Computed values

With RPBE, we obtain for rhombohedral perovskite BiAlO3 (under a pressure of 2.5 GPa, starting symmetry R3c) a calculated smallest valence-to-conduction band gap at the same k-point of 3.031 eV.
Calculations on TiWCo6 (P-6m2) with DFT (PBE) yield an average volume per atom of 11.5 A^3/atom.